Simulation summary

When the reaction O-H* + SiH3(NiPr2) → O-SiH3* + HNiPr2 (first ligand exchange) on α-cristobalite SiO2(101) with 4.9 single silanols per nm² (1.63 nm² cell) is calculated with transition-state theory on r2SCAN+rVV10 (remark: this method missed its lab check on barriers), the common logarithm of the rate constant in s⁻¹ for the adsorbed reactant to cross the barrier at 100 °C is 6.7, the common logarithm of the rate constant in s⁻¹ for the adsorbed reactant to cross the barrier at 200 °C is 7.8, the common logarithm of the rate constant in s⁻¹ for the adsorbed reactant to cross the barrier at 300 °C is 8.6 and the common logarithm of the rate constant in s⁻¹ for the adsorbed reactant to cross the barrier at 400 °C is 9.1. When the reaction BH2* → BH* + H* (decomposition of an adsorbed fragment; the group's H moves to a surface Si atom that is three or more bonds from its site, and its B atom bonds to a surface Si atom that is two bonds from its site) at the two atoms of one dimer (Si-BH2 and Si-H) on otherwise clean Si(001)-2×1 with in-plane strain ε∥ = +3.0% (surface cell area 2.51 nm²) is calculated with transition-state theory on RPBE//r2SCAN+rVV10 (remark: r2SCAN+rVV10 missed its lab check on barriers; a bare dimer is flat rather than buckled in some state; a spin crossing wasn't calculated; on this stretched face a flat dimer may be lower; the surface rearranged as it relaxed), the log10 of the rate constant in s⁻¹ at 400 °C is -2.0, the log10 of the rate constant in s⁻¹ at 600 °C is 1.5, the log10 of the rate constant in s⁻¹ at 800 °C is 3.7 and the log10 of the rate constant in s⁻¹ at 1000 °C is 5.3.